First-principles data

Cu8Al2Si (C2/m) by r²SCAN => formation energy per atom -0.14 eV atom⁻¹
Mn₄CdS₅ (I4/m) by r2SCAN, Reuss's bound at 300 K => r2SCAN-calculated K_Reuss at 300 K 79.3 GPa
Al₂BeSiN₄ (I4̄), (100) surface plane by r2SCAN+rVV10 => surface energy γ 4.76 J m⁻²
BeSm₂O₄ (Pna2₁), temperature: 300 by r²SCAN => proportion of heat-carrying phonon scattering due to four-phonon interactions in an r2SCAN BTE calculation at 300 K 15.0 %, r2SCAN BTE mean free path Λ_50 at 50% thermal conductivity accumulation at 300 K 1.7 nm
CaLaIn6 (Fm-3m) by r²SCAN => width of the photon-energy range with indefinite permittivity 0.00 eV, C* (CIE L*C*h) 3, CIELAB lightness 91, a* (+ red, − green) -1, CIE b* 3, lowest of the three principal plasma energies 5.75 eV
Pt₂LuK (R3̄m) by r2SCAN+rVV10 => G-modulus 18 GPa, modulus of elasticity in tension 45 GPa
ordered Ca₂Zr₀.₅Ti₀.₅NbO₆ (P1̄) by r²SCAN => magnetization M 0.10 μB/atom
InYLu₂Ba₃O₉ (R3) by r²SCAN => formation energy per atom -3.18 eV atom⁻¹